crystal & space group & system & theory & result \\
\hline
Ba$_2$CPNIBr & Pm & 2/2 superlattice & DFT (r2SCAN) & density 3.902 g/cm³; mean distance to the nearest neighbour 2.407 Å; lattice constant a 8.450 Å; lattice constant b 5.098 Å; lattice constant c 10.73 Å; β of the conventional cell 97.63 ° \\
TlSb$_2$ & P6/mmm & - & DFT (PBEsol) & volume 27.7 Å³ per atom \\
Cs$_2$NiRhS$_4$ & P2/m & 1/1 superlattice & DFT (PBEsol) & density of states within about 0.4 eV of the Fermi level 0.384 states/eV per atom; spin polarisation near the Fermi level 41.27 %; largest spin moment on one atom 0.602 μB \\
V3Mo3Si2 & R-3 & 2 + 2 superlattice & hybrid DFT (HSE06) & density of states within about 0.4 eV of the Fermi level 0.329 states/eV per atom \\